Calculations on SnSe (tin selenide) (P6_3mc) (wavelength: 248) with DFT-HSE06 yield a HSE06 refractive index at 248 nm of 2.63 and an optical birefringence at a wavelength of 248 nm based on the HSE06 electronic structure of 0.409. Calculations on Al2MnSb2Te (P3m1) (wavelength: 248) with DFT-HSE06 yield a HSE06 refractive index at 248 nm of 2.47 and an optical birefringence at a wavelength of 248 nm based on the HSE06 electronic structure of 0.512.